Simulation summary

HfO₂(-111) (monoclinic, hydroxylated, terminal OH 2.3/nm², bridging OH 2.3/nm²), band of the bend of OH bonded to two Hf (mixed with the Hf-O stretch of OH bonded to two Hf; the 4th highest in wavenumber of 5 such; one mode per cell) at the reacting site after the step O-H* + HfBr4 → O-HfBr3* + HBr, in-plane cell area of 1.3 nm² by GGA-PBEsol (remark: such values missed their lab check in r2SCAN+rVV10; the product may have lower forms; less sure, as it couples to atoms that were held) -> harmonic wavenumber 597 cm^-1
sinoite (disilicon dinitride oxide), H interstitial defect (Hᵢ), charge -1, C1 symmetry, local vibrational mode: the 2nd highest of 2, a bend or wag of H across its bond to Si by RPBE at r²SCAN's lattice (remark: may lie within the host's longitudinal optical band) -> harmonic wavenumber 1249 cm^-1
β-trisilicon tetranitride, H interstitial defect complexed with Si-site Ti (Hᵢ–Ti_Si), charge +1, C1 symmetry, local vibrational mode: the highest of 4, mainly a stretch of N-H by RPBE at r²SCAN's lattice (remark: rough, as the stretch pulls hard on its neighbours) -> harmonic wavenumber 2445 cm^-1
otherwise H-covered Ge(110), band of the Ge-H stretch of GeH bonded to three Ge (one mode per cell) at the reacting site before the step SiH4(g) → SiH3* + H* (at two bonded surface atoms (bare Ge and bare Ge)), 1.4 nm² cell by rev-vdW-DF2 -> harmonic wavenumber 1924 cm^-1
amorphous SiO2 with 4.1 OH per nm², band of the O-H stretch of weakly hydrogen-bonded OH bonded to Si (one mode per cell) at the reacting site after the step O-H* + Si2Cl6 → O-Si(SiCl3)Cl2* + HCl (SiCl3 = trichlorosilyl), 1.5 nm² cell by rev-vdW-DF2 (remark: such values missed their lab check in r2SCAN+rVV10; one small patch, and a learned potential made the glass; the product may have lower forms) -> harmonic wavenumber 3560 cm^-1
bare silicon (001) surface with a 2×1 reconstruction, band of the Si-H stretch of SiH bonded to three Si (one mode per cell) at the reacting site after the step BH3(g) → BH2* + H* (at the two atoms of one dimer (bare Si and bare Si)), in-plane cell area of 2.4 nm² by r²SCAN+rVV10 (remark: the product may have lower forms) -> harmonic wavenumber 2131 cm^-1, anharmonicity-corrected wavenumber (Morse model) 2051 cm^-1, harmonic wavenumber with deuterium substituted for hydrogen 1532 cm^-1
GaN(0001) surface with 75% of the surface Ga sites terminated by OH and 25% by H₂O, band of the torsion of OH2 bonded to Ga (mixed with the torsion of OH bonded to Ga; the 3rd highest in wavenumber of 3 such; one mode per cell), in-plane cell area of 1.0 nm² by rev-vdW-DF2 (remark: the slab has an unscreened polarization field) -> harmonic wavenumber 738 cm^-1
4H-carborundum (P6₃mc, No. 186), H interstitial defect (Hᵢ), 4H polytype, charge +1, Cs symmetry, local vibrational mode: the 3rd highest of 3, mostly of atoms other than the defect's H, in a phonon gap by RPBE at r²SCAN's lattice (remark: its lab check passed, but had no case like this) -> harmonic wavenumber 664 cm^-1